Calculated properties

beta-N4Si3, defect pair of a titanium-for-silicon substitution and a carbon-for-silicon substitution, spin state with total moment 0 μB for defect charge -2 and 1 μB for defect charge -3, metastable form of the defect at charge -2 by DD-r2SCAN (remark: it has rearranged away from the named sites; such values missed their lab check) → FWHM at 0 K of the luminescence from electron capture by a centre of charge -2 0.58 eV, emission FWHM at 0 K for hole capture in charge state -3 0.56 eV
wurtzite AlN (P63mc), Ti on Al's site next to interstitial H, net spin 0 μB at charge +2 and 1 μB at charge +1, in a metastable form at charge +2 by DD-r2SCAN (remark: one charge is never the lowest (negative U); the pair isn't bound at some charges; such values missed their lab check) → FWHM at 0 K of the luminescence from electron capture by a centre of charge +2 0.63 eV, emission FWHM at 0 K for hole capture in charge state +1 0.61 eV
diamond cubic Si (Fd-3m), defect pair of an interstitial carbon atom and a substitutional platinum impurity, spin state with total moment 0 μB for defect charge 0 and 1 μB for defect charge -1, metastable form of the defect at charge -1 by HSE (remark: the same atoms are lower as another defect; the spin is unsure; such values missed their lab check) → FWHM at 0 K of the luminescence from electron capture by a centre of charge 0 0.09 eV, emission FWHM at 0 K for hole capture in charge state -1 0.09 eV
HfO2 (Pca21), N on O's site, on the O site with 3 Hf neighbours at a mean 2.10 Å, net spin 1 μB at charge +4 and 0 μB at charge +3 by HISS (remark: it has rearranged away from the named sites; one charge is never the lowest (negative U); such values missed their lab check) → FWHM at 0 K of the luminescence from electron capture by a centre of charge +4 0.61 eV
monoclinic Ga2O3, defect pair of an oxygen monovacancy and a lithium-for-gallium substitution, Ga site with 4 O neighbours at a mean 1.84 Å and O site with 3 Ga neighbours at a mean 1.91 Å, magnetic moment 2 μ_B at q = +2 and 1 μ_B at q = +1 by DD-r2SCAN (remark: such values missed their lab check) → FWHM at 0 K of the luminescence from electron capture by a centre of charge +2 0.61 eV
wurtzite GaN (P63mc), S on N's site next to a vacancy of Ga, net spin 1 μB at charge -1 and 0 μB at charge -2 by HISS (remark: such values missed their lab check) → FWHM at 0 K of the luminescence from electron capture by a centre of charge -1 0.45 eV, emission FWHM at 0 K for hole capture in charge state -2 0.44 eV
HfO4Zr (Pc), antimony-for-hafnium substitution, overall spin moment 0 μB when the defect charge is +1, 1 μB when it is 0 by HISS (remark: one charge is never the lowest (negative U); the host also self-traps holes; such values missed their lab check) → emission FWHM at 0 K for hole capture in charge state 0 0.59 eV
alpha-Al2O3 (R-3c), C on O's site, net spin 1 μB at charge -1 and 0 μB at charge -2, in a metastable form at charge -2 by HSE (remark: such values missed their lab check) → FWHM at 0 K of the luminescence from electron capture by a centre of charge -1 0.76 eV, emission FWHM at 0 K for hole capture in charge state -2 0.77 eV
3C-CSi (F-43m), magnesium-for-silicon substitution, overall spin moment 1 μB when the defect charge is -1, 0 μB when it is -2 by HISS (remark: such values missed their lab check) → FWHM at 0 K of the luminescence from electron capture by a centre of charge -1 0.48 eV, emission FWHM at 0 K for hole capture in charge state -2 0.43 eV
cubic AsB (F-43m), bismuth-for-boron substitution, overall spin moment 0 μB when the defect charge is +2, 1 μB when it is +1 by HSE (remark: such values missed their lab check) → FWHM at 0 K of the luminescence from electron capture by a centre of charge +2 0.12 eV, emission FWHM at 0 K for hole capture in charge state +1 0.12 eV
rhombohedral perovskite AlLaO3, manganese-for-aluminum substitution, overall spin moment 4 μB when the defect charge is 0, 5 μB when it is -1 by HSE (remark: such values missed their lab check) → emission FWHM at 0 K for hole capture in charge state -1 0.53 eV
alpha-quartz O2Si (P3_221), defect pair of a phosphorus-for-silicon substitution and a carbon-for-oxygen substitution, overall spin moment 1 μB when the defect charge is 0, 0 μB when it is -1 by HISS (remark: such values missed their lab check) → FWHM at 0 K of the luminescence from electron capture by a centre of charge 0 0.68 eV, emission FWHM at 0 K for hole capture in charge state -1 0.69 eV
wurtzite OZn (P6_3mc), defect pair of a zinc monovacancy and a nitrogen-for-oxygen substitution, spin state with total moment 1 μB for defect charge 0 and 2 μB for defect charge -1, metastable form of the defect at charge 0 by DD-r2SCAN (remark: one charge is never the lowest (negative U); may be a broken-symmetry spin state; such values missed their lab check) → FWHM at 0 K of the luminescence from electron capture by a centre of charge 0 0.46 eV
rutile SnO2 (P42/mnm), N on O's site, net spin 1 μB at charge 0 and 0 μB at charge -1 by r²SCAN (remark: such values missed their lab check) → emission FWHM at 0 K for hole capture in charge state -1 0.49 eV
monoclinic O2Zr (P2_1/c), nitrogen-for-oxygen substitution, 3-fold Zr-coordinated O site, mean distance 2.09 Å, total magnetic moment 1 μB for q = 0 and 0 μB for q = -1, metastable configuration for q = -1 by HISS (remark: one charge is never the lowest (negative U); the host also self-traps holes; such values missed their lab check) → emission FWHM at 0 K for hole capture in charge state -1 0.60 eV
c-In2O3, defect pair of an interstitial hydrogen atom and a nitrogen-for-oxygen substitution, spin state with total moment 1 μB for defect charge +1 and 0 μB for defect charge 0, metastable form of the defect at charge 0 by DD-r2SCAN (remark: one charge is never the lowest (negative U); the host also self-traps holes; such values missed their lab check) → emission FWHM at 0 K for hole capture in charge state 0 0.45 eV
argutite (GeO2), silver-for-germanium substitution, overall spin moment 2 μB when the defect charge is -1, 1 μB when it is -2 by r²SCAN (remark: such values missed their lab check) → emission FWHM at 0 K for hole capture in charge state -2 0.56 eV